compound	case	functional	remark	result
amorphous InGaZnO4 of low density (4.75 g/cm³)	O atom (bonded to 2 Ga and 1 Zn; 2.95 Å from the defect) at interstitial H (charge -1; as H on metal; nearest metals In at 1.8 Å, Ga at 3.0 Å, Ga at 3.0 Å, In at 3.0 Å and Zn at 3.1 Å)	r²SCAN	such values missed their lab check; a learned potential made the glass; usually not the lowest form at this charge	oxygen-17 quadrupolar coupling C_Q 6.04 MHz; EFG asymmetry parameter η 0.76
a-Ga₂O₃	O atom (bonded to 3 Ga; 3.57 Å from the defect) at an O vacancy (charge +2; the missing O was bonded to 3 Ga; nearest metals Ga at 2.3 Å, Ga at 2.4 Å, Ga at 2.7 Å, Ga at 3.0 Å and Ga at 3.3 Å)	LAK on r²SCAN geometries	such values missed their lab check; a learned potential made the glass	oxygen-17 quadrupolar coupling C_Q 5.78 MHz
non-crystalline In-Zn oxide of metal composition In:Zn = 1:5	O atom (bonded to 1 In and 3 Zn; 3.35 Å from the defect) at an O vacancy (charge +2; the missing O was bonded to 4 Zn; nearest metals Zn at 2.1 Å, Zn at 2.5 Å, Zn at 2.6 Å, Zn at 2.7 Å and Zn at 3.7 Å)	LAK on r²SCAN geometries	such values missed their lab check; a learned potential made the glass; includes a lasting rearrangement of the glass	oxygen-17 quadrupolar coupling C_Q -1.51 MHz
amorphous In-Ga-Zn oxide (In:Ga:Zn = 1:4:1)	O atom (bonded to 1 In and 2 Ga; 2.75 Å from the defect) at an O vacancy (charge +2; the missing O was bonded to 1 In and 2 Ga; nearest metals Ga at 2.1 Å, Ga at 2.3 Å, Ga at 2.5 Å, In at 2.9 Å and Ga at 2.9 Å)	LAK on r²SCAN geometries	such values missed their lab check; a learned potential made the glass	oxygen-17 quadrupolar coupling C_Q 5.97 MHz